Compound & Case & Method & Remark & Result \\
\hline
dissociation step *CHNH → *CH + *NH on the (110) facet of RhAl terminated by both Al and Rh & - & RPBE//rev-vdW-DF2 & not checked against measurements & reaction energy E_rxn, non-interacting separate adsorbates 0.38 eV \\
the reaction SiCl3N(CH3)2* → SiCl2N(CH3)2* + Cl* on Si-terminated PtSi(011) (axes b < a < c) & - & rev-vdW-DF2 & not checked against measurements & reaction energy E_rxn, non-interacting separate adsorbates -1.48 eV \\
SiH2Cl2(ads) → SiH2Cl(ads) + Cl(ads) on CoSi2(111) (Si termination, Si precoverage 16.1 nm⁻²) & in-plane cell area 1.12 nm² & rev-vdW-DF2 & not checked against measurements & reaction energy E_rxn, non-interacting separate adsorbates -0.84 eV \\
bare W(110) & reaction HfCl4 → HfCl3* + Cl* at a full inhibitor layer of 3-hexyne (bound by hexyne → C6H9* + ½ H2; 3.4 per nm²), 1.48 nm² cell & optB88-vdW//r2SCAN+rVV10 & not checked against measurements & energy of the adsorbed products relative to the separated reactants 0.82 eV \\
SiO2 glass with six Si atoms per OH group (represented by Si36O75H6) & reaction Si-O + HCl → Si-Cl + H-O of one molecule with one Si-O bond, for one representative 1.59 Å Si–O bond, attacked Si coordinated by 4 O, leaving O by 2 Si, Si–O–Si angle 172° & r2SCAN+rVV10 & this method missed its lab check on reaction energies; the glass is a bond-switching model; the attacked bond doesn't fully break & ΔE_rxn (vs. free molecule + empty glass, negative = favourable) 1.07 eV \\
H2O* → OH* + H* on Mo(110) already carrying 15.2 × 10¹⁴ O adatoms/cm² & in-plane cell area 1.12 nm² & r2SCAN+rVV10//rev-vdW-DF2 & not checked against measurements; the surface itself rearranges & reaction energy E_rxn, non-interacting separate adsorbates 1.01 eV \\
otherwise H-terminated Si(001)-(2×1) with nonrebonded SB steps & reaction SiH3* + H* → SiH2* + H2(g) (elimination from an adsorbed fragment; the group's H leaves with the other site's H) at two neighbouring atoms of a step's edge (Si-SiH3 and Si-H), A = 4.73 nm² per surface cell & r2SCAN+rVV10 & not checked against measurements; other bonds change too; the path's product lies well above the lowest & E_rxn to fully separated products 2.23 eV; ΔEr to the adsorbed product state, prior to desorption 2.19 eV; product desorption energy 0.03 eV \\
reaction Ti(N(CH3)2)3(NH3)(Cp)* → Ti(HN(CH3)2)(N(CH3)2)2(NH2)(Cp)* on N/Ti-terminated TiN(100) & - & optB88-vdW//rev-vdW-DF2 & this method puts whole depositions too far uphill & reaction energy E_rxn, non-interacting separate adsorbates 0.20 eV \\
SiCl3* dissociation to SiCl2* and Cl* on C54-phase TiSi2(131) with mixed Si/Ti termination (indexed with a < b < c) & - & r2SCAN+rVV10//rev-vdW-DF2 & not checked against measurements & reaction energy E_rxn, non-interacting separate adsorbates -1.36 eV \\
the reaction Al(CH3CH(CH2)CH3)3Cl* + NiCl* → Al(CH3CH(CH2)CH3)2Cl* + Ni(CH3CH(CH2)CH3)Cl* on Al/Ni-terminated NiAl(110) & - & r2SCAN+rVV10//rev-vdW-DF2 & this method puts whole depositions too far uphill & reaction energy E_rxn, non-interacting separate adsorbates -1.21 eV \\
α-Al2O3(0001), hydroxylated, 15.3 bridging OH groups/nm² & reaction O-AlMe2* + O3 → O-AlMe(CH2-OOOH)* (oxidant's insertion; following O-H* + AlMe3 → O-AlMe2* + CH4; the grafted Al is bonded to one O and one OH of the surface), A = 1.37 nm² per surface cell & r2SCAN+rVV10 & not checked against measurements; other bonds change too & product energy referenced to the separated reactants -2.53 eV \\
O loss from HCO* to give CH* and O* on the N-terminated (10-11) facet of epsilon-TaN & - & optB88-vdW//rev-vdW-DF2 & not checked against measurements & reaction energy E_rxn, non-interacting separate adsorbates -1.52 eV \\
bare (10-10) surface of wurtzite ZnO & ligand transfer O* + BBr3 → O-BBr2* + Br*, which hands Br to a top Zn atom (originally bonded to 3 O), surface area of 1.34 nm² per cell & ωB97M-V//r2SCAN+rVV10 & not checked against measurements & energy of reaction, separated reactants to product -3.57 eV \\
BH* + * → B* + H* on Cu(111), with * a surface site & - & optB88-vdW//rev-vdW-DF2 & not checked against measurements & reaction energy E_rxn, non-interacting separate adsorbates 1.04 eV \\
OH-terminated amorphous TiO2 (4.1 OH nm⁻²) & reaction [C2H5O]* + Ru(EtCp)2 → EtCp* + [C2H5O]Ru(EtCp) (Ru(EtCp)2 = bis(ethylcyclopentadienyl)ruthenium) at a full inhibitor layer of ethanol (bound by EtOH + OH* → C2H5O* + H2O; 4.1 per nm²), A = 1.46 nm² per cell & HSE06-D3(BJ)//r2SCAN+rVV10 & not checked against measurements; one patch of a glass that a learned potential made & reaction energy to the fully separated products, referenced to the separated reactants 2.63 eV \\
otherwise H-terminated 4H-SiC(0001) with bilayer steps & reaction N2(g) → N2* (addition to dangling bonds; one N atom bonds to each site) at an atom of a step's edge and the lower terrace's nearest (bare C and bare Si), A = 2.62 nm² per surface cell & HSE06-D3(BJ)//r2SCAN+rVV10 & not checked against measurements & product energy referenced to the separated reactants -0.55 eV \\
reaction Ru(tmm)(CO)* → Ru(tmm)* + CO* on Ru/Si-terminated CsCl-type RuSi(110) & tmm: trimethylenemethane & RPBE//rev-vdW-DF2 & this method puts whole depositions too far uphill & reaction energy E_rxn, non-interacting separate adsorbates 0.17 eV \\
CHNH* → CH* + NH* on Ru(0001) & - & optB88-vdW//rev-vdW-DF2 & not checked against measurements & reaction energy E_rxn, non-interacting separate adsorbates -0.96 eV \\
amorphous SiO2 with 4.1 OH per nm² & reaction [C4H9O3P]H* + Hf(NMe2)4 → [C4H9O3P]Hf(NMe2)3* + HNMe2 (Hf(NMe2)4 = tetrakis(dimethylamido)hafnium) at a full inhibitor layer of butylphosphonic acid (bound by BuPO3H2 + OH* → PC4H10O3* + H2O; 3.4 per nm²), less one molecule per cell,, 1.45 nm² cell & optB88-vdW//r2SCAN+rVV10 & not checked against measurements; a chelated product may be lower; one patch of a glass that a learned potential made; the slab has a lower form & energy of the adsorbed products relative to the separated reactants -3.29 eV; reaction energy to the fully separated products, referenced to the separated reactants -2.28 eV \\
CH3CHCH2N(CH3)CH3_ads → CH3N(CH3)CH2CHCH2_ads + H_ads on aluminum-terminated theta-phase CuAl2(001) & - & RPBE//rev-vdW-DF2 & not checked against measurements & reaction energy E_rxn, non-interacting separate adsorbates 0.50 eV \\
amorphous Si3N4, surface groups: 4.3 NH2/nm² + 4.3 NH/nm² & reaction N-H* + Ru(acac)3 → N-Ru(acac)2* + Hacac (Ru(acac)3 = tris(acetylacetonato)ruthenium) at a full inhibitor layer of acetic acid (bound by AcOH + NH2* → C2H3O2* + NH3; 4.3 per nm²), less one molecule per cell,, A = 1.16 nm² per cell & optB88-vdW//r2SCAN+rVV10 & not checked against measurements; its edge-sharing tetrahedra may be unusually reactive; one patch of a glass that a learned potential made; the slab has a lower form & reaction energy to the fully separated products, referenced to the separated reactants 0.53 eV \\
the reaction H2O* + O* → 2 OH* on Si-terminated MnP-type RhSi(011) (axes b < a < c) & - & r2SCAN+rVV10//rev-vdW-DF2 & not checked against measurements & reaction energy E_rxn, non-interacting separate adsorbates -2.11 eV \\
carbon-doped oxide (SiCOH) with one CH3 for every three Si (amorphous Si30C10O55H30 model) & reaction Si-CH3 + HF → Si-F + CH4 of one molecule with one Si-CH3 bond, attack on Si bonded to 3 O and 1 C, cleaving one 1.84 Å bond to C that carries 3 H and 1 Si, at 110°, 111° and 112° to that bond, site chosen for low TS energy & PBE0-D3(BJ) on r2SCAN+rVV10 geometries & the same calculation in r2SCAN+rVV10 missed its lab check on reaction energies; the glass is a bond-switching model & net reaction energy (zero at infinitely separated molecule and glass, byproduct evolved as free gas, exothermic negative) -1.48 eV \\
WO2F_ads → WO2_ads + F_ads on silicon-terminated tetragonal WSi2(112) & - & optB88-vdW//rev-vdW-DF2 & this method puts whole depositions too far uphill; the surface itself rearranges & reaction energy E_rxn, non-interacting separate adsorbates -0.50 eV \\